[HSE06] regular Si atom (as a self-trapping site) near the interface of SiO2 on Si3N4, interface 1, depth 2.4 Å into a-Si3N4, 4 nitrogen neighbors (remark: one site in one model; shallow levels aren't counted): thermodynamically stable charge state with EF at the valence band maximum of amorphous Si3N4 = 0.00 e, equilibrium charge state at EF = EC in a-Si3N4 = -2 e
[HSE06] interstitial H near the interface of amorphous Al2O3 on amorphous Si3N4, 2.3 Å into the amorphous Si3N4 from interface 2, bonded to 1 N at charge +1, bonded to 1 Al + 1 Si at charge -1 (remark: one site in one model; shallow levels aren't counted; its depth differs with its charge): thermodynamically stable charge state with EF at the valence band maximum of amorphous Si3N4 = 1 e, equilibrium charge state at EF = EC in a-Si3N4 = -1 e